[HSE06+SOC] orthorhombic HfPdSi in Pnma, #62: undoped thermopower at 300 K with ∇T along c = 14 μV K⁻¹, undoped thermopower at 600 K with ∇T along c = 1 μV K⁻¹, undoped thermopower at 900 K with ∇T along c = -14 μV K⁻¹
[DFT (r2SCAN)] In2SnTeO8 in Cmmm: rms displacement of In along the a axis at 298 K = 0.067 angstrom, RMS atomic displacement (In, b axis, 298 K) = 0.069 angstrom, u_rms,∥c(In, 298 K) = 0.053 angstrom, rms displacement of Sn along the a axis at 298 K = 0.055 angstrom, RMS atomic displacement (Sn, b axis, 298 K) = 0.076 angstrom, u_rms,∥c(Sn, 298 K) = 0.053 angstrom